Calculated properties

1. orthorhombic Ni1 Sn1 Tb1 in Pnma, #62: DFT-r2SCAN mean Bader basin volume (Tb) 17.6 Å³, mean Bader basin volume (Ni) 18.2 Å³, mean Bader basin volume (Sn) 25.1 Å³
2. La6Rh3Te in P21/m: DFT-r2SCAN mean Bader basin volume (La) 26.9 Å³, mean Bader basin volume (Rh) 33.6 Å³, mean Bader basin volume (Te) 44.5 Å³
3. RbLiTeO4 in I-4: DFT-r2SCAN mean Bader basin volume (Rb) 26.5 Å³, mean Bader basin volume (Li) 3.1 Å³, mean Bader basin volume (Te) 13.3 Å³, mean Bader basin volume (O) 19.8 Å³
4. monoclinic Mg1 Na2 Se4 Zn2 in C2/m, #12: DFT-r2SCAN mean Bader basin volume (Na) 10.5 Å³, mean Bader basin volume (Mg) 6.3 Å³, mean Bader basin volume (Zn) 13.7 Å³, mean Bader basin volume (Se) 37.4 Å³
5. rhombohedral Ba3 In2 Rh7 in R-3m, #166: DFT-r2SCAN mean Bader basin volume (Ba) 22.8 Å³, mean Bader basin volume (Rh) 20.2 Å³, mean Bader basin volume (In) 17.2 Å³
6. monoclinic K2 Nd1 O15 P5 in Cc, #9: DFT-r2SCAN mean Bader basin volume (K) 20.7 Å³, mean Bader basin volume (Nd) 16.3 Å³, mean Bader basin volume (P) 2.9 Å³, mean Bader basin volume (O) 16.6 Å³
7. Ba2Ta6O15(TeO3)2 in C2/m: DFT-r2SCAN mean Bader basin volume (Ba) 24.3 Å³, mean Bader basin volume (Ta) 9.2 Å³, mean Bader basin volume (Te) 17.1 Å³, mean Bader basin volume (O) 14.8 Å³
8. tetragonal Ba1 La1 O6 Ti2 in P4/mmm, #123: r²SCAN+U mean Bader basin volume (Ba) 20.8 Å³, mean Bader basin volume (La) 17.7 Å³, mean Bader basin volume (Ti) 7.0 Å³, mean Bader basin volume (O) 12.1 Å³
9. BaZnMnTe3 in Cmcm: r²SCAN+rVV10 mean Bader basin volume (Ba) 28.2 Å³, mean Bader basin volume (Zn) 15.2 Å³, mean Bader basin volume (Mn) 14.5 Å³, mean Bader basin volume (Te) 40.6 Å³
10. monoclinic In2 La1 Sn1 Te4 in P2/m, #10: r²SCAN+rVV10 mean Bader basin volume (La) 23.7 Å³, mean Bader basin volume (In) 26.0 Å³, mean Bader basin volume (Sn) 26.8 Å³, mean Bader basin volume (Te) 41.0 Å³
11. Zr3MnCo7Ir in R3m: DFT-r2SCAN mean Bader basin volume (Zr) 13.4 Å³, mean Bader basin volume (Mn) 12.6 Å³, mean Bader basin volume (Co) 13.4 Å³, mean Bader basin volume (Ir) 20.3 Å³
12. Li3GdSb2 in P-3m1: DFT-r2SCAN mean Bader basin volume (Li) 3.8 Å³, mean Bader basin volume (Gd) 19.8 Å³, mean Bader basin volume (Sb) 49.2 Å³
13. cubic Ag1 Br6 Fr2 In1 in Fm-3m, #225: r²SCAN+rVV10 mean Bader basin volume (Fr) 42.0 Å³, mean Bader basin volume (Ag) 19.1 Å³, mean Bader basin volume (In) 15.3 Å³, mean Bader basin volume (Br) 35.8 Å³
14. rhombohedral Au2 Ba1 In1 in R-3m, #166: DFT-r2SCAN mean Bader basin volume (Ba) 28.4 Å³, mean Bader basin volume (Au) 29.6 Å³, mean Bader basin volume (In) 23.8 Å³
15. La2MgSb4 in P-4m2: r²SCAN+rVV10 mean Bader basin volume (La) 23.9 Å³, mean Bader basin volume (Mg) 8.1 Å³, mean Bader basin volume (Sb) 39.5 Å³
16. monoclinic Mg2 Na3 O6 Ta1 in C2/m, #12: DFT-r2SCAN mean Bader basin volume (Na) 7.7 Å³, mean Bader basin volume (Mg) 4.6 Å³, mean Bader basin volume (Ta) 8.9 Å³, mean Bader basin volume (O) 15.0 Å³
17. tetragonal AlTaO₄ (aluminum tantalate) in I4₁md, #109: DFT-r2SCAN mean Bader basin volume (Al) 3.3 Å³, mean Bader basin volume (Ta) 8.8 Å³, mean Bader basin volume (O) 12.4 Å³
18. rhombohedral Ga4 Ir1 Pd3 in R3, #146: DFT-r2SCAN mean Bader basin volume (Ir) 19.5 Å³, mean Bader basin volume (Pd) 16.6 Å³, mean Bader basin volume (Ga) 11.9 Å³
19. monoclinic Ag1 Co2 F8 Ga1 in C2/m, #12: r²SCAN+U mean Bader basin volume (Ag) 18.2 Å³, mean Bader basin volume (Co) 10.0 Å³, mean Bader basin volume (Ga) 6.5 Å³, mean Bader basin volume (F) 13.3 Å³
20. orthorhombic Al3 Fe1 V12 in Pmmm, #47: DFT-r2SCAN mean Bader basin volume (V) 12.8 Å³, mean Bader basin volume (Fe) 16.3 Å³, mean Bader basin volume (Al) 14.6 Å³
21. Cs2Ag2TiTe4 in C222: r²SCAN+rVV10 mean Bader basin volume (Cs) 38.5 Å³, mean Bader basin volume (Ag) 24.4 Å³, mean Bader basin volume (Ti) 12.2 Å³, mean Bader basin volume (Te) 44.6 Å³
22. SrSc4Pt5 in P4/mmm: DFT-r2SCAN mean Bader basin volume (Sr) 17.9 Å³, mean Bader basin volume (Sc) 10.0 Å³, mean Bader basin volume (Pt) 26.3 Å³
23. Ni3Pt4B2 in C2/m: DFT-r2SCAN mean Bader basin volume (Ni) 9.4 Å³, mean Bader basin volume (Pt) 16.5 Å³, mean Bader basin volume (B) 6.2 Å³
24. cubic Be1 Co1 Fe1 V1 in F-43m, #216: DFT-r2SCAN mean Bader basin volume (V) 8.8 Å³, mean Bader basin volume (Fe) 14.2 Å³, mean Bader basin volume (Co) 14.9 Å³, mean Bader basin volume (Be) 2.2 Å³
25. monoclinic Br5 Ce4 Mn1 in C2/m, #12: r²SCAN+rVV10 mean Bader basin volume (Ce) 24.4 Å³, mean Bader basin volume (Mn) 28.5 Å³, mean Bader basin volume (Br) 39.0 Å³
26. SrCa2PuTe4 in P2/m: r²SCAN+rVV10 mean Bader basin volume (Sr) 19.9 Å³, mean Bader basin volume (Ca) 14.9 Å³, mean Bader basin volume (Pu) 25.2 Å³, mean Bader basin volume (Te) 47.7 Å³
27. Rb2SrCeS4 in P2/m: r²SCAN+rVV10 mean Bader basin volume (Rb) 28.5 Å³, mean Bader basin volume (Sr) 18.8 Å³, mean Bader basin volume (Ce) 19.1 Å³, mean Bader basin volume (S) 35.1 Å³
28. monoclinic Bi2 Sc1 Te6 Tl3 in C2/m, #12: r²SCAN+rVV10 mean Bader basin volume (Tl) 31.7 Å³, mean Bader basin volume (Bi) 26.5 Å³, mean Bader basin volume (Sc) 12.3 Å³, mean Bader basin volume (Te) 40.5 Å³
29. Cs5Sb8 in P21/c: r²SCAN+rVV10 mean Bader basin volume (Cs) 41.4 Å³, mean Bader basin volume (Sb) 45.3 Å³
30. orthorhombic Cs₃PO₄ (cesium phosphate) in Pnma, #62: DFT-r2SCAN mean Bader basin volume (Cs) 34.2 Å³, mean Bader basin volume (P) 2.9 Å³, mean Bader basin volume (O) 17.5 Å³
31. C14H6CaCuN2O8 in P21/c: r²SCAN+rVV10 mean Bader basin volume (Ca) 12.0 Å³, mean Bader basin volume (Cu) 11.0 Å³, mean Bader basin volume (C) 8.2 Å³, mean Bader basin volume (O) 16.3 Å³, mean Bader basin volume (N) 12.9 Å³, mean Bader basin volume (H) 6.0 Å³
32. hexagonal Al2 Co1 in P-62m, #189: DFT-r2SCAN mean Bader basin volume (Co) 24.1 Å³, mean Bader basin volume (Al) 7.1 Å³